Mo2AsS2 (010) surface (P21/m, No. 11), film 6.3 angstroms in thickness by HSE06 => work function Φ 4.88 eV
In4BN2As3 (Cm) by TM => electronic density of states near the Fermi level (within about 0.4 eV) 0.160 states/eV per atom
Hf3ZrC4 (Pm-3m, No. 221), neutral C vacancy (next to 6 Hf), 64-atom simulation cell, with respect to the elemental phases by r²SCAN (remark: doubtful) => energy of formation 1.73 eV
IrO2 (Pa-3, No. 205) by vdW-DF-cx => electronic density of states near the Fermi level (within about 0.4 eV) 0.612 states/eV per atom
V4ZnC2S (11-20) surface (P-6m2, No. 187), film 4.5 angstroms in thickness by r²SCAN => surface energy 2.25 J/m²
MoAl5 (P6322, No. 182), Mo-site Au, 1 out of 8 by r²SCAN+SOC (remark: doubtful: it includes the strain energy of another functional's geometry) => ΔE_sub 1.74 eV
Ba2Au3AgGa4 (C222, No. 21), Ba-site Cs, 1 out of 6 by GGA-PBEsol => ΔE_sub 2.16 eV
CaMgYZn (F-43m, No. 216) by r²SCAN+SOC => electronic density of states near the Fermi level (within about 0.2 eV) 0.631 states/eV per atom, mean Fermi velocity ⟨vF⟩ 5.010 10⁵ m/s
Ir5Pt (Cmmm), (100) surface, 7.7 Å film by HSEsol => calculated energy band gap 0.00 eV
TaRh2 (P63/mmc, No. 194), neutral Ta vacancy, Rh-rich environment, 36 atoms per supercell by r²SCAN => energy of formation -1.16 eV
Nb4O5 (P42/nmc, No. 137), O-site N (site 1 of 2), 1 out of 20 by PBEsol+DMFT => max. long-lived d moment (PM state) 0.128 μ_B, highest instantaneous on-site magnetic moment of the d electrons 1.581 μ_B
LaBiO2Te (100) surface (I4mm, No. 107), film 6.1 angstroms in thickness by HSE03 (remark: doubtful: it includes the strain energy of another functional's geometry) => surface energy 0.87 J/m²
CeSI (Pbca), (001) surface, 3.7 Å film by GGA-PBEsol => largest local magnetic moment (spin contribution) 0.954 μ_B
TlI3 (Pnma, No. 62) by r²SCAN => heat of formation -0.58 eV/atom
Ta2NbSbO10 (Cm), N substituting for O (site 2 of 8), 10% N by SCAN => M_tot per cell 1 μ_B, largest local magnetic moment (spin contribution) 0.586 μ_B
SnGe5C2 (Cm, No. 8) by GFN1-xTB (tight binding) => electronic density of states near the Fermi level (within about 0.4 eV) 0.061 states/eV per atom
CaIn2TiO6 (R3) by HSE03 => calculated widest band gap in the vicinity of the Fermi level 4.067 eV, calculated ε(lowest unoccupied) − ε(highest occupied) 4.067 eV
InSn2Te4 (I-42d, No. 122) by HSE06 => calculated energy band gap 0.00 eV
CsRb3Cd2Sn2 (Pm, No. 6), neutral Rb vacancy (site 1 of 3), 32-atom simulation cell, with respect to the elemental phases by vdW-DF-C09 (remark: doubtful: it includes the strain energy of another functional's geometry) => energy of formation 1.77 eV
Ti3MoGa2 (P4/mmm, No. 123) by SevenNet-0 (machine-learned potential) => lowest zone-center optical phonon frequency (negative if imaginary) 81.95 cm^-1
MgTiCu4 (P4/mmm, No. 123), neutral Ti on the Mg site, 24-atom simulation cell, with respect to the elemental phases by MACE-MPA-0 (machine-learned potential) => energy of formation -0.09 eV
SrPb3Ti4O12 (Amm2), In substituting for Pb (site 1 of 3), 1 in 6 by GGA-PBEsol (remark: doubtful: it relaxed to a cell whose proportions differ from the given one's by over 8%) => M_tot per cell 1 μ_B, largest local magnetic moment (spin contribution) 0.246 μ_B
AgCu5 (P4/mmm) by MACE-MPA-0 (machine-learned potential) => elastic tensor component C44 69.43 GPa, Poisson's ratio (Hill) 0.345, longitudinal wave speed cL in a polycrystal 4.403 km s⁻¹, transverse acoustic velocity vT in polycrystalline form 2.139 km s⁻¹, θD from elastic constants 303.8 K
Ca4Cu6AlInSn8 (I-42m, No. 121) by SG4 => electronic density of states near the Fermi level (within about 0.4 eV) 0.266 states/eV per atom, ΔH_mix relative to Ca2Cu3AlSn4 (P-4m2) and Ca2Cu3InSn4 (P-4m2) -1.265 meV/atom
Hf2NbC3 (001) surface (I4/mmm, No. 139), film 13.6 angstroms in thickness by GGA-PBEsol (remark: doubtful) => work function Φ 3.61 eV
pilsenite (Bi4Te3) (R-3m, No. 166), Te-site I (6-fold site), 1 out of 12 by r²SCAN => unit-cell edge length a 4.506 angstrom, unit cell dimension c 43.26 angstrom, mean dopant–neighbour distance over the 6 closest atoms 3.406 angstrom, change in average atomic volume 0.768 %
Ba2SrSb2 (P-3m1), Bi substituting for Sb, 1 in 12 by GGA-PBEsol => ΔE_sub 0.25 eV
Ba5Se4Te (100) surface (Immm, No. 71), film 4.7 angstroms in thickness by HSE06 => mean nearest-neighbour (NN) spacing 3.145 angstrom, film thickness measured between the outermost atomic centers 9.514 angstrom, shortest interatomic distance d_min 3.109 angstrom
Ca2PN3 (Cmce), (001) surface, 5.6 Å film by TM (remark: doubtful: it includes the strain energy of another functional's geometry) => surface energy 1.36 J/m²
Cs5CuSb2 (11-20) surface (R-3m, No. 166), film 15.9 angstroms in thickness by r²SCAN => CBM depth below vacuum 1.53 eV
Ta2AlRh5 (P4/mmm, No. 123), long dopant–dopant distance by MS2 => electronic density of states near the Fermi level (within about 0.4 eV) 0.357 states/eV per atom
Zr4TiNbN6 (P3m1, No. 156) by r²SCAN+SOC => electronic density of states near the Fermi level (within about 0.4 eV) 0.373 states/eV per atom